{"compound": "SiO₂", "space_group": "Cm, monoclinic", "method": "r2SCAN+rVV10", "theoretical band gap [eV]": 6.29, "experiment": "SiO2 (amorphous, fused silica): band gap = 9.0 eV (298 K)"}
{"compound": "Ba₂ZnSi₂O₇", "space_group": "C2/c, monoclinic", "method": "r2SCAN+rVV10", "shear modulus [GPa]": 36, "Young's modulus [GPa]": 96}
{"compound": "OsSbTe", "space_group": "P2₁/c, monoclinic", "system": "elements: metals", "method": "DFT (r2SCAN)", "energy of the cheapest swap of two unlike atoms [eV]": 0.08}
{"compound": "Zr3InN", "space_group": "Pm-3m", "system": "(100) surface, slab: large", "method": "DFT (r2SCAN)", "adsorption energy of F by r2SCAN [eV]": -2.417}
{"compound": "ScInS₃", "space_group": "Cmc2₁, orthorhombic", "method": "rev-vdW-DF2", "formation energy [eV/atom]": -1.27}
{"compound": "Rb₃(O₂)₂F", "space_group": "Immm, orthorhombic", "method": "DFT (r2SCAN)", "elongation of the equilibrium shape": 1.064, "flatness of the equilibrium shape": 1.07, "mean surface energy of the equilibrium shape [J/m²]": 0.14, "formation energy of a 5 nm particle [eV per atom]": -1.366}
{"compound": "kotulskite (PdTe)", "space_group": "P63/mmc", "system": "interstitial H", "method": "DFT (r2SCAN)", "binding energy of one added H atom [eV]": -0.89, "volume that one added H atom takes up [Å³]": 8.8}
{"compound": "Cu2Pd3Se4", "space_group": "P21/c", "method": "DFT (r2SCAN)", "volume [Å³/atom]": 17.8}
{"compound": "MnB₂O₄ (0 1 0)", "space_group": "P2₁/c, monoclinic", "method": "r2SCAN+U", "surface energy [J/m2]": 1.06}
{"compound": "CsAg₃S₂", "space_group": "C2/m, monoclinic", "method": "DFT (r2SCAN)", "density [g/cm³]": 5.89, "energy above competing phases [meV/atom]": 21, "cohesive energy [eV/atom]": 3.04}
{"compound": "BiInTe3", "space_group": "P21/m", "system": "(101) surface", "method": "the study of adsorption in HSE06 (starting from r2SCAN+rVV10's structures)", "adsorption energy of CO by HSE06 [eV]": 0.09}
{"compound": "MgAl₂Te₄", "space_group": "I4̄, tetragonal", "method": "r2SCAN+rVV10", "formation energy [eV/atom]": -0.69}
{"compound": "Sr₂Ta₂O₇", "space_group": "Cmcm, orthorhombic", "method": "an optimally tuned hybrid (PBE-based)", "tuned share of exact exchange at short range [%]": 26.0, "spread of the Wannier function that it's tuned on [Å²]": 1.08}
{"compound": "CaCu5-type YCo₅", "system": "double counting: fixed, kelvin: 600", "method": "r2SCAN+DMFT at 600 K with a fixed double counting, paramagnetic", "paramagnet's gap by DMFT [eV]": 0.0, "paramagnet's largest lasting local moment along one axis by DMFT [μB]": 0.64, "largest instantaneous local moment along one axis by DMFT [μB]": 1.51}
{"compound": "Hf5Hg3", "space_group": "P4/mmm", "method": "DFT (r2SCAN)", "bulk modulus [GPa]": 121}
{"compound": "NdBiO2Cl2", "space_group": "P4/nmm", "method": "hybrid DFT (HSE06)", "remark": "4f levels left out", "theoretical least direct gap [eV]": 4.51}
{"compound": "LiNi₆Ga₆ (0001)", "space_group": "P6/mmm, hexagonal", "system": "ISPIN = 1", "method": "DFT (r2SCAN)", "work function [eV]": 4.46}
{"compound": "Cd₂SiS₄", "space_group": "I4̄2m, tetragonal", "method": "DFT (r2SCAN)", "bulk modulus [GPa]": 38}
{"compound": "CaCd₃O₄", "space_group": "Cmmm, orthorhombic", "method": "DFT (r2SCAN)", "density [g/cm³]": 6.96, "energy above competing phases [meV/atom]": 3, "cohesive energy [eV/atom]": 3.83}
{"compound": "Ga₄SnO₈", "space_group": "C2/m, monoclinic", "method": "DFT (r2SCAN)", "theoretical band gap [eV]": 2.84}
{"compound": "CdGa₂S₄", "space_group": "C2/m, monoclinic", "method": "DFT (r2SCAN)", "theoretical band gap [eV]": 1.29, "experiment": "CdGa2S4 (I-4): band gap = 3.44 eV (298 K, direct; nature of gap disputed, absorption)"}
{"compound": "Rh7Al", "space_group": "Fm-3m", "method": "DFT (r2SCAN)", "formation energy [eV/atom]": -0.28}
{"compound": "Cd2SnO4", "space_group": "Pbam", "system": "(010) surface", "method": "DFT (r2SCAN)", "ionization energy [eV]": 6.01}
{"compound": "Cu8Ga7MoO16", "space_group": "P1", "method": "DFT (r2SCAN)", "shear modulus [GPa]": 33, "Young's modulus [GPa]": 91}